DFT results

Crystal; Symmetry; Case; Functional; Remark; Result
Cs3GaF6; R-3; -; PBEsol; -; electron effective mass m* 0.44 m_0
HgZn3STe3; Amm2; (010) surface, 17.0 Å film; HSE06; -; calculated lowest direct band-gap energy E_dir 0.996 eV
BaMgAu2; -; (11-20) film, about 14 Å thick (on the ordered crystal's own axes), with Cu for the outermost Au; HSE12; -; E_vac − EF 2.95 eV
Ca2ZnGa6(110) surface; C2/m; 5.0 Å thick film; HISS; doubtful: it includes the strain energy of another functional's geometry; γ_surf 0.71 J/m²
Ba3NbFe2O9; P-3m1; -; PBEsol; -; "density of states within about 0.4 eV of the Fermi energy 0.233 states/eV per atom; spin polarization near the Fermi level -46.40 %; maximum local spin moment 2.900 μB"
MgVI4; P2/m; sheet, 1 layer; MS1; -; CBM depth below vacuum 2.77 eV
RhZnSn; F-43m; neutral Rh-on-Zn antisite, 24-atom cell, from the pure elements; PET-OMAD-S (machine-learned potential); -; E_f 0.64 eV
CrFe2GaC; P4/mmm; neutral Cr vacancy, 30-atom cell, from the pure elements; r2SCAN; -; E_f 1.20 eV
Sc5Ir3; P-1; neutral iridium vacancy (9-fold site), 32-atom supercell, Sc-rich conditions; PET-OMAD-S (machine-learned potential); -; E_f 0.57 eV
NiGaAlO4; Imma; tin dopant on a gallium site, sublattice concentration 1/4; LDA; "not the ground state; doubtful: the moment doesn't fit the electron count, so bands are partly filled on this k-mesh"; "net spin magnetic moment per cell 7.458 μB; maximum local spin moment 1.471 μB"
Au2Ag7Ga2; C2/m; (110) surface, 4.6 Å film; r2SCAN; doubtful: it includes the strain energy of another functional's geometry; γ_surf 0.84 J/m²
V4TiNbGa4; P4/m; -; PET-MAD-S 1.6 (machine-learned potential); -; K0 151 GPa
Pt4Cu3Al; C2/m; -; r2SCAN; -; closest atom–atom distance 2.613 Å
Ge7C; R3m; neutral carbon vacancy, (111)-oriented, in-plane biaxial strain of -1.6%, supercell size 32 atoms; LDA; -; density of states within about 0.4 eV of the Fermi energy 0.303 states/eV per atom
La6Mn2InGaS14; P3; -; HSE06; not the ground state; "volumetric mass density 4.636 g/cm3; mean nearest-neighbor separation 2.554 Å; lattice parameter a 10.21 Å; c 6.256 Å; average distance between Ga and its 4 nearest neighbours 2.281 Å; average distance between In and its 4 nearest neighbours 2.440 Å"
Au6InSb; Pmm2; -; LDA; -; density of states within about 0.4 eV of the Fermi energy 0.272 states/eV per atom
SnGeS2Se2; P21/m; -; EV93; doubtful; electron effective mass m* 0.45 m_0
Mg2InCuAl3Ge2; Amm2; -; PBEsol; -; formation enthalpy -0.10 eV atom⁻¹
Sc4Pt2AgCu; R-3m; neutral scandium vacancy (next to 3 Ag, 1 Cu, 4 Pt and 6 Sc), 32-atom simulation cell, with respect to the elemental phases; HSE06; doubtful: it includes the strain energy of another functional's geometry; E_f 2.33 eV
FeCu2Al4; I4/mmm; -; PBEsol; -; formation enthalpy -0.25 eV atom⁻¹
FeOBr; P2/c; neutral bromine self-interstitial, 24-site supercell; HSE06; doubtful: the cell, or its vacuum, may be too small for this result; "calculated widest gap in the density of states around EF 0.903 eV; calculated occupied-unoccupied gap 0.903 eV; net spin magnetic moment per cell 1 μB"
Ca3Ga4Si2(001) surface; C2/m; 16.5 Å thick film; r2SCAN+D3(BJ)-ATM; -; γ_surf 0.94 J/m²
ZrRuAl; Cmcm; neutral Ru-on-Al antisite, 36-atom cell, from the pure elements; PBEsol; -; E_f 1.64 eV
IrSn; P-3m1; Mo substituting for Sn, 1 in 18; HSE12; -; density of states within about 0.4 eV of the Fermi energy 0.304 states/eV per atom